compound; symmetry; case; method; remark; result; expt.
Ni2Ge; P63/mmc; Cd substituting for Ge, 8.33% Cd; SCAN; -; density of states within about 0.4 eV of the Fermi level 0.585 states/eV per atom; -
Sr3CrN3 (strontium chromium nitride); P63/m; -; r2SCAN; -; density of states within about 0.4 eV of the Fermi level 0.235 states/eV per atom; -
SrF2 (strontium fluoride); I4/mmm; neutral vacant strontium site, biaxial ε∥ = -2.25% on (001), 24 atoms/cell; mBJ; -; "net spin moment of the cell 2 μB; largest spin moment on one atom 0.252 μB"; -
α-stannous oxide; P4/nmm; two-dimensional structure, 3-layer; rev-vdW-DF2; -; theoretical smallest direct gap 1.932 eV; bulk SnO (P4/nmm): smallest direct gap = 2.27 eV
InGaS2 (indium gallium sulfide); P-6m2; magnesium dopant on an indium site, substituted fraction x = 1/8; PBE+D3(BJ); doubtful: the moment doesn't fit the electron count, so bands are partly filled on this k-mesh; "net spin moment of the cell 0.557 μB; largest spin moment on one atom 0.046 μB"; -
VSe2; P-3m1; -; PBE+D3(BJ); -; "lattice constant a 3.302 Å; lattice constant c 5.971 Å; density 6.151 g/cm³; mean distance to the nearest neighbour 2.473 Å; mean spacing of the layers 5.971 Å"; a = 3.36, c = 6.09 Å (1T)
PbSnTe2 (lead tin telluride); Cmmm; neutral vacant tellurium site (next to 2 Pb and 4 Sn), -1% biaxial strain in the (110) plane (cubic {100}), 32-atom supercell, referenced to the pure elements; r2SCAN; doubtful: it includes the strain energy of another functional's geometry; formation energy 2.14 eV; -
LiGeTaO5; C2/c; Ga substituting for Ge, 1 in 4; PBEsol; -; "lattice constant a 7.644 Å; lattice constant b 8.122 Å; lattice constant c 7.564 Å; mean distance from the doped site to its 4 nearest neighbours 1.832 Å; change in volume per atom 0.835 %"; -
CdHgZnSe3 (cadmium mercury zinc selenide); Imm2; bismuth dopant on a mercury site, substituted fraction x = 1/5; PBE; doubtful: it includes the strain energy of another functional's geometry; substitution energy 1.00 eV; -
double perovskite MgLa2TiO6; -; (0 1 0) face, slab thickness = 5.6 Å; revPBE; -; theoretical band gap 3.38 eV; -
Sc2InN3 (scandium indium nitride); C2/m; (1 0 0) face, slab thickness = 14.2 Å; LDA; -; surface energy 2.48 J/m²; -
MgMn6Sn5Ge (magnesium manganese tin germanide); P6mm; -; PET-OMat-S (machine-learned potential); -; "transverse speed of sound in a polycrystal 2.567 km/s; elastic Debye temperature 328.7 K"; -